DFT results

Zr$_2$Be$_2$Tl (space group P4/mbm) by r²SCAN -> net moment 0.00 μB per atom
BiZr$_2$O$_2$ (space group I4/mmm) by r²SCAN+rVV10 -> net moment 0.00 μB per atom
CaPd$_2$Ga (space group P6$_3$/mmc) by r²SCAN -> net moment 0.00 μB per atom
NiPdGe$_2$ (space group P2$_1$/m) by r²SCAN -> net moment 0.00 μB per atom
RaTe3O8 (space group P42/m) by r²SCAN+rVV10 -> net moment 0.00 μB per atom
Sc$_2$CoIn$_8$ (space group P4/mmm) by r²SCAN -> net moment 0.00 μB per atom
BaIn2O4 (space group Pnma) by r²SCAN+rVV10 -> net moment 0.00 μB per atom
SnGe$_2$O$_6$ (space group C2/c) by r²SCAN+rVV10 -> net moment 0.00 μB per atom
Zn$_2$NI (space group Pnma) by r²SCAN+rVV10 -> net moment 0.00 μB per atom
Bi$_4$O$_7$ (space group P$\bar{1}$) by HSE06 -> net moment 0.00 μB per atom
Sc$_4$SbTe$_3$ (space group Cmmm) by PBEsol -> net moment 0.00 μB per atom
AlV$_2$O$_4$ (space group Fd$\bar{3}$m) by r²SCAN -> net moment 0.00 μB per atom